Calculated properties

a shorted capacitor of wurtzite Al0.67Sc0.33N (0001) between Mo(110) electrodes, 8 cation planes thick, ordered alloy with zigzag chains of the rarer cation, bcc Mo strained to fit the film, abrupt single-domain model, with 1/3 N added for each outermost cation at its top interface, polarized toward the top interface by PBEsol on r2SCAN+rVV10 geometries (remark: not checked against measurements) -> Φ_n(top interface) − Φ_n(stoichiometric top interface) 0.14 eV
ferroelectric Pca2_1 HfO2(111) film sandwiched between Ru(0001) electrodes under short-circuit conditions, 6 cation planes thick, hcp Ru strained to fit the film, abrupt single-domain model, polarization counted from cubic fluorite, with 1/2 N added for each outermost cation at its top interface, polarized away from the top interface by PBEsol on r2SCAN+rVV10 geometries (remark: not checked against measurements) -> Φ_n(top interface) − Φ_n(stoichiometric top interface) 0.34 eV
a shorted capacitor of tetragonal (P4mm) BaTiO3 (001) between Pt(001) electrodes, 17 cation planes thick, ending in BaO, fcc Pt strained to fit the film, abrupt single-domain model, with Sr in place of all the outermost cations at its top interface, polarized away from the top interface by TASK on r2SCAN+rVV10 geometries (remark: not checked against measurements) -> Φ_n(top interface) − Φ_n(stoichiometric top interface) 0.33 eV
ferroelectric Pca2_1 Hf0.5Zr0.5O2(001) film sandwiched between W(110) electrodes under short-circuit conditions, 8 cation planes thick, ordered alloy, bcc W strained to fit the film, abrupt single-domain model, polarization counted from cubic fluorite, with V in place of all the outermost cations and 1/2 O added for each outermost cation at its top interface, polarized away from the top interface by r2SCAN+rVV10 (remark: not checked against measurements; sensitive to spin) -> Φ_n(top interface) − Φ_n(stoichiometric top interface) 0.48 eV